DFT results

- clean rutile TiO₂(110) surface, surface Ti atom (bonded to 5 O, and to Cl of the adsorbate; 1.0 Å below the adsorbate-free surface's top heavy atom) beside reacted SiMe3Cl (split into C3H9Si (on O) and Cl (on Ti)), coverage 0.87 per nm²: HSE06 ΔSCF on r2SCAN+rVV10 geometries (remark: its lab check passed, but had no case like this; other products may be lower; less sure, as electrons probably drifted into a level that the hole pulls down; less sure for a transition metal in a compound) binding energy offset of the titanium 2p3/2 photoemission peak from the substrate's own peak 0.17 eV
- bare C54-TiSi2(001), surface Ti atom (bonded to 7 Si, and to Cl of the adsorbate; 0.1 Å above the adsorbate-free surface's top heavy atom) beside reacted AlMeCl2 (inserted into a surface bond), coverage 0.64 per nm²: PBEsol ΔSCF on r2SCAN+rVV10 geometries (remark: its lab check passed, but had no case like this; the thin slab distorts; the surface is metastable, as it has a lower form; other products may be lower) binding energy offset of the titanium 2p3/2 photoemission peak from the substrate's own peak 0.62 eV